CsB4O6 (P-3) was studied in r2SCAN, where its density equals 2.99 g/cm³, its energy above competing phases equals 102 meV/atom and its cohesive energy equals 6.28 eV/atom.
Within r2SCAN, As2 Cs1 Cu4 (R3̄m) is found to have a density of 6.55 g/cm³, a cohesive energy of 3.35 eV/atom and a states at Fermi level of 0.272 per eV per atom.
Within r2SCAN+U, CrNbMo2O10 (Pmn21) is found to have a density of 3.46 g/cm³ and an energy above competing phases of 8 meV/atom.
Hg1 Mn1 O6 Te1 (Pna2₁) was studied in r2SCAN, where its density equals 7.71 g/cm³, its energy above competing phases equals 72 meV/atom and its cohesive energy equals 3.74 eV/atom.
Within r2SCAN+rVV10, B4 C4 Ca1 Mg1 (P4/nbm) is found to have a density of 2.65 g/cm³, an energy above competing phases of 72 meV/atom and a cohesive energy of 6.27 eV/atom.
Within r2SCAN+rVV10, Pb3Er8Bi5Te24 (Cm) is found to have a density of 7.38 g/cm³, an energy above competing phases of 67 meV/atom and a states at Fermi level of 0.34 per eV per atom.
Within r2SCAN, N1 Pd2 Zr2 (P3̄m1) is found to have a density of 8.60 g/cm³, an energy above competing phases of 277 meV/atom, a cohesive energy of 5.86 eV/atom and a states at Fermi level of 0.62 per eV per atom.
O18 Sr6 Ta5 (R3̄) was studied in r2SCAN, where its density equals 7.40 g/cm³, its energy above competing phases equals 11 meV/atom, its cohesive energy equals 6.80 eV/atom and its states at Fermi level equals 0.11 per eV per atom.
Li1 S4 Se4 Sn4 (F4̄3m) was studied in r2SCAN, where its density equals 4.91 g/cm³, its energy above competing phases equals 5 meV/atom, its cohesive energy equals 3.40 eV/atom and its states at Fermi level equals 0.20 per eV per atom.
Within r2SCAN, scandium carbodiimide (P6₃/mcm) is found to have a density of 2.29 g/cm³, an energy above competing phases of 29 meV/atom and a cohesive energy of 6.26 eV/atom.
Ag1 Hg2 S4 Tl1 (Pmn2₁) was studied in r2SCAN+rVV10, where its density equals 6.86 g/cm³, its energy above competing phases equals 38 meV/atom and its cohesive energy equals 2.61 eV/atom.
Within r2SCAN+rVV10, Al1 In1 Pd3 Pt1 (Pmn2₁) is found to have a density of 11.81 g/cm³, an energy above competing phases of 45 meV/atom, a cohesive energy of 5.00 eV/atom and a states at Fermi level of 0.40 per eV per atom.
Within r2SCAN, Al1 Pt2 Zn1 (P4/mmm) is found to have a density of 14.05 g/cm³, an energy above competing phases of 16 meV/atom, a cohesive energy of 4.97 eV/atom and a states at Fermi level of 0.22 per eV per atom.
Cu2 Ge2 K2 Se6 Sr1 (C2) was studied in r2SCAN+rVV10, where its density equals 4.19 g/cm³, its energy above competing phases equals 33 meV/atom and its cohesive energy equals 3.69 eV/atom.
Within r2SCAN, Nb7O8 (Cmmm) is found to have a density of 6.93 g/cm³, an energy above competing phases of 9 meV/atom, a cohesive energy of 6.85 eV/atom and a states at Fermi level of 0.22 per eV per atom.
O2 Ta11 (P1) was studied in r2SCAN, where its density equals 16.05 g/cm³, its energy above competing phases equals 67 meV/atom, its cohesive energy equals 7.78 eV/atom and its states at Fermi level equals 0.60 per eV per atom.